Computed values

3R-stacked bilayer WS2 (AbA BcB), layers pressed together at 1 GPa, registry given from bottom to top, anions as capital letters by HSE06 on r2SCAN+rVV10 geometries (remark: not checked against measurements) => VB splitting at K (top two bands) 71 meV, average electrostatic potential at the top-layer atoms relative to the bottom-layer atoms -61.7 mV